Simulation summary

crystal, symmetry, system, method, unit cell dimension a [Å], lattice parameter c [Å], "⟨dNN⟩ (dopant site, 4-fold coordination) [Å]", change in average atomic volume [%]
InGaAsSb, R3m, "Sn on the Sb site, 1 in 7", GGA-PBE, 4.355, 21.89, 2.737, -0.289